Calculated properties

A neutral v_{O} center in B1 Li1 O5 Te1 in No. 2 (O-rich regime) was studied in r2SCAN, where its energy of formation equals 1.96 eV. A neutral v_{N} center in Al32 N31 Sb1 in No. 215 (N-rich regime) was studied in r2SCAN, where its energy of formation equals 5.00 eV. Within r2SCAN, a neutral v_{Pt} center in half-Heusler ThPtSn (Pt-rich regime) is found to have an energy of formation of 2.58 eV. Within r2SCAN, a neutral v_{Al} center in Al3 C4 La1 Si1 in No. 87 (Al-rich regime) is found to have an energy of formation of 4.20 eV. Within LDA, a neutral v_{N} center in Cd1 Hf2 N2 Sc1 in No. 194 (N-rich regime) is found to have an energy of formation of 4.97 eV. A neutral v_{O} center in Al14 Ca11 O32 in No. 5 (O-rich regime) was studied in r2SCAN, where its energy of formation equals 5.96 eV. Within r2SCAN, a neutral Se vacancy in K3Sc3PoSe5 in P-62m (Se-rich) is found to have an energy of formation of 4.43 eV. Within r2SCAN, a neutral Si vacancy in SiC in P21 (Si-rich) is found to have an energy of formation of 6.27 eV. Within r2SCAN, a neutral O vacancy in Ag3Nb4O12 in R3 (O-rich) is found to have an energy of formation of 1.15 eV. Within r2SCAN, a neutral Se vacancy in MgSc2HfSe6 in R3 (Se-rich) is found to have an energy of formation of 4.21 eV. A neutral v_{W} center in S12 Se11 Sn2 W8 in No. 147 (W-rich regime) was studied in r2SCAN+rVV10, where its energy of formation equals 6.32 eV. A neutral v_{Fe} center in Al1 Fe4 Si3 in No. 229 (Fe-rich regime) was studied in r2SCAN, where its energy of formation equals 0.88 eV. Within r2SCAN, a neutral v_{S} center in Cd1 Cu1 Ga1 S3 in No. 8 (S-rich regime) is found to have an energy of formation of 2.45 eV. A neutral v_{Pd} center in Cu1 Pd2 Ta1 in No. 59 (Pd-rich regime) was studied in r2SCAN, where its energy of formation equals 2.53 eV. A neutral v_{S} center in K3 S4 W1 in No. 62 (S-rich regime) was studied in r2SCAN, where its energy of formation equals 3.34 eV. A neutral v_{O} center in Mg3 O4 Zn1 in No. 221 (O-rich regime) was studied in r2SCAN, where its energy of formation equals 6.11 eV.